r²SCAN ΔSCF on r²SCAN+rVV10 geometries gives a C atom (in C2H6N; bonded to 3 H and N; one of 2 alike) of the adsorbed product of the step Zr(NMe2)4 → Zr(NMe2)3* + NMe2* on clean (-111) face of HfO2 in the monoclinic phase (coverage 0.76 per nm²) (remark: its lab check passed, but had no case like this; the product may have lower forms) a C 1s BE (vs. E_vac of the adsorbate-free surface, one-point calibration to experiment) of 289.89 eV.
r²SCAN ΔSCF on r²SCAN+rVV10 geometries gives a C atom (in C9H24N3O3Zr; bonded to H, N, C and O) of the adsorbed product of the step O-Zr(NEtMe)3* + O3 → O-Zr(NEtMe)2(NMeCHMe-OOOH)* (earlier: Zr(NEtMe)4 binds at O-H and loses NEtMe as HNEtMe) on α-cristobalite SiO2(101) with 4.9 Q³ silanols/nm² (coverage 0.61 per nm²) (remark: its lab check passed, but had no case like this; the product may have lower forms) a C 1s BE (vs. E_vac of the adsorbate-free surface, one-point calibration to experiment) of 292.00 eV.
HSE06 ΔSCF on r²SCAN+rVV10 geometries gives a C atom (in C2H3O2; bonded to 3 H and C) of reacted acetic acid (split into C2H3O2 (on Zn) and H (on F)) on fluorinated wurtzite ZnO(0001), with 5.6 bridging F per nm² (coverage 0.92 per nm²) (remark: its lab check passed, but had no case like this; the slab has an unscreened polarization field; the slab's own field lowers the top's lines by roughly 0.2 eV against the substrate's; other products may be lower) a C 1s BE (vs. E_vac of the adsorbate-free surface, one-point calibration to experiment) of 290.65 eV.
HSE06 ΔSCF on r²SCAN+rVV10 geometries gives a C atom (in a molecule with no bond to the surface; bonded to 3 H and C; one of 4 alike) of intact adsorbed Hf(NEtMe)4 on Si3N4(0001) (β phase, NH2: 6.0 nm⁻², NH: 6.0 nm⁻²) (coverage 0.67 per nm²) (remark: its lab check passed, but had no case like this) a C 1s BE (vs. E_vac of the adsorbate-free surface, one-point calibration to experiment) of 289.64 eV.